When NbSi (space group Fm-3m, cubic) is calculated with WC (remark: doubtful: it includes the strain energy of another functional's geometry), the formation energy from the elements is -0.3 eV per atom.
We ran r2SCAN+D3(BJ) on CuC2N2S2 (space group P-1) (remark: not the ground state) and found that its formation energy from the elements is 0.2 eV per atom.
When Ca2Pt3Zn (space group R-3m, rhombohedral) is calculated with mBEEF, the formation energy from the elements is -1.0 eV per atom.
We ran DFT-PBEsol on LaCuSe2 (space group Pmma, orthorhombic) and found that its formation energy from the elements is -1.2 eV per atom.
When Ca4N2Se (space group Cmcm, orthorhombic) is calculated with DFT-r2SCAN, the formation energy from the elements is -1.3 eV per atom.
When Ca2AsCl (space group P4/mmm, tetragonal) is calculated with rSCAN, the formation energy from the elements is -1.9 eV per atom.
We ran DFT-PBEsol on Cd2Hg3Zn3Se8 (space group P3m1, trigonal) and found that its formation energy from the elements is -0.4 eV per atom.
We ran DFT-PBEsol on BeHg3Te4 (space group P-43m, cubic) and found that its formation energy from the elements is -0.2 eV per atom.
We ran WC on LN-type zinc metatitanate (remark: doubtful: it includes the strain energy of another functional's geometry) and found that its formation energy from the elements is -2.4 eV per atom. As measured, ZnTiO3 (R-3) has a formation enthalpy of -309.1 kcal/mol (298 K).
We ran mBEEF on CdAu2Sn (space group Fm-3m, cubic) and found that its formation energy from the elements is -0.1 eV per atom.
We ran DFT-r2SCAN on LaRh2NiB (space group P4/mmm, tetragonal) and found that its formation energy from the elements is -0.6 eV per atom.
When HfGaZn (space group Imma, orthorhombic) is calculated with DFT-HSE06, the formation energy from the elements is -0.4 eV per atom.